1. InSbTe4 (C2/m, monoclinic): MACE-MPA-0 (machine-learned potential) volume per atom 31.8 A^3/atom
2. InGaAl5P7 (R3m, rhombohedral), neutral aluminum-site vacancy (site 4 of 5), periodic cell with 42 atoms: DFT-PBEsol avg. 1NN radial relaxation around the defect (+ outward, − inward) -0.132 angstrom, max. displacement of host atoms 0.141 angstrom
3. AuAg3 (Cmcm, orthorhombic), (010) facet, slab thickness = 9.9 Å: rMS-RPBEl (remark: doubtful) electronic density of states near the Fermi level (within about 0.2 eV) 0.302 states/eV per atom
4. Cd3SeTe2 (C222, orthorhombic), arsenic substituting for tellurium (site 2 of 3), 12.5% As-doped: DFT-PBEsol computed largest eigenvalue gap in the neighborhood of the Fermi level 0.344 eV, computed gap between the highest occupied and lowest unoccupied levels 0.000 eV
5. CsO3Cl (R3m, rhombohedral), tellurium substituting for chlorine, site fraction 1/7: DFT-PBEsol net μ_spin per cell 1 μB, highest spin moment of any atom 0.185 μB
6. Co5GeSi4 (P4/m), (110) surface, 9.1 Å film: BEEF-vdW work function Φ 4.87 eV
7. MgY2ZrO6 (P21/c, monoclinic), neutral magnesium-site vacancy, 40-atom supercell, referenced to the pure elements: r²SCAN+rVV10 ΔEf 10.14 eV
8. RhCo2Pt (I-4m2): optB88-vdW (remark: doubtful: it includes the strain energy of another functional's geometry) enthalpy of formation 0.01 eV atom⁻¹
9. PdPt2NiGe2 (P3m1), Au substituting for Pt (next to 4 Ge, 3 Pd and 3 Pt), 1 in 12: DFT-PBEsol electronic density of states near the Fermi level (within about 0.4 eV) 0.357 states/eV per atom
10. MgNiIn (Pnma, orthorhombic), (010) facet, slab thickness = 6.4 Å: DFT-r2SCAN E_surf 1.07 J m-2
11. Pt4NiCu5 (C2/m, monoclinic): SevenNet-l3i5 (machine-learned potential) (remark: without LO-TO splitting) highest optical phonon frequency at Γ 219 cm-1
12. ordered Hg0.5Zn0.5Se0.5Te0.5 (Pmn21, orthorhombic), (010) facet, slab thickness = 8.7 Å: DFT-PBEsol valence band maximum below the vacuum level 5.00 eV
13. BaPtTeO6 (P312, trigonal), (11-20) facet, slab thickness = 5.3 Å: HISS (remark: doubtful: the cells may differ in a second way, such as a distortion that only some of them made, so their differences needn't come from the stated change) electron affinity χ 5.28 eV
14. Pd3V2S8 (P-3m1, trigonal), nanosheet, 3L: sX-LDA electron affinity χ 5.46 eV
15. ordered Ta0.5Nb0.5As0.125P0.875 (Cm, monoclinic): optB86b-vdW electronic density of states near the Fermi level (within about 0.4 eV) 0.217 states/eV per atom
16. Fe2O3 (R-3c): DFT-HSE06 (remark: doubtful: the run may have ended in a false, metastable or unconverged electronic or spin state) highest spin moment of any atom 1.018 μB; vs observed: ordered moment = 4.9 μB (hematite, for Fe, bulk)
17. Ta4OsRu3 (C2, monoclinic): DFT-PBEsol enthalpy of formation -0.20 eV atom⁻¹
18. MgGeP2 (I-42d), Hf substituting for Mg, 1 in 8: HLE16 (remark: doubtful) net μ_spin per cell 2 μB, highest spin moment of any atom 1.090 μB
19. Sr3Tl6As4P2 (P-1, triclinic): DFT-r2SCAN crystal density 6.952 g/cm3, mean distance to the closest neighbouring atom 2.819 angstrom, a 7.494 angstrom, lattice parameter b 7.494 angstrom, unit-cell parameter c 9.426 angstrom, average nearest-neighbor distance around As (CN = 3) 2.794 angstrom
20. Ca2IrAuIn4 (Pm, monoclinic): DFT-HSE06 electronic density of states near the Fermi level (within about 0.4 eV) 0.364 states/eV per atom
21. rhombohedral potassium niobate, nickel substituting for niobium, 25% Ni-doped: mBEEF highest spin moment of any atom 0.113 μB
22. ordered Hf0.5Zr0.5S2 (C2/c, monoclinic): LC-ωPBE median energy of optical transitions 11.38 eV
23. RbVOI4 (C2/m, monoclinic): r²SCAN+D3(BJ) net spin moment 0.16 Bohr magnetons per atom
24. Ru3Co2RhAl6 (Cmmm, orthorhombic): DFT-r2SCAN average nearest-neighbor distance around Rh (CN = 8) 2.551 angstrom